DFT results

Ni3Pt2Ga (Cmmm) was studied in PET-OMat-S (machine-learned potential), where its formation enthalpy equals -0.28 eV per atom.
FeCoPd6 (P4/mmm) was studied in GGA-PBEsol, where its wavenumber of the lowest-lying optical phonon at the Brillouin zone centre (negative if imaginary) equals 103.8 cm⁻¹.